BiTiBO5 (space group P21/c)
functional: HSE06
calculated min. direct gap: 4.19 eV
bandgap calculated with spin–orbit coupling (SOC): 3.88 eV

Tl3BS3 (space group P21/m)
functional: HSE06
calculated min. direct gap: 2.03 eV

Al2Si2O7 (space group P-31m, trigonal)
functional: HSE06
calculated min. direct gap: 7.79 eV
density: 3.01 g/cc
signed distance to the hull of all other phases (positive above): 25 meV/atom
experiment: Al2Si2O7 (metakaolinite): density = 2.6 g/cm³ (298 K)

thortveitite-type YPS
functional: HSE06
calculated min. direct gap: 6.59 eV

beryllium selenate (BeSeO4) (space group I-4, tetragonal)
functional: HSE06
calculated min. direct gap: 6.91 eV

KAgSe (space group P4/nmm)
functional: HSE06
calculated min. direct gap: 1.43 eV

barium zinc oxide (BaZnO2) (space group P3121, trigonal)
functional: HSE06
calculated min. direct gap: 4.00 eV

lithium fluoride (LiF) (space group P42/mnm, tetragonal)
functional: HSE06
calculated min. direct gap: 9.84 eV
experiment: LiF (NaCl structure, Fm-3m): band gap = 13.6 eV

RbTaOCl4 (space group P2/c)
functional: HSE06
calculated min. direct gap: 4.24 eV
bandgap calculated with spin–orbit coupling (SOC): 4.17 eV

CaPb2TeO6 (space group R-3)
functional: r2SCAN+rVV10
calculated min. direct gap: 3.54 eV

K2CdGe2F12 (space group R3m, rhombohedral)
functional: HSE06
calculated min. direct gap: 6.66 eV

Rb2NbOCl5 (space group I4mm, tetragonal)
functional: HSE06
calculated min. direct gap: 3.31 eV